Computed values

1. glassy Ta0.58Ti0.42O2.29: r2SCAN with HSE06's shift (remark: a learned potential made the glass) calculated Tauc gap 4.276 eV, refractive index at 633 nm 2.222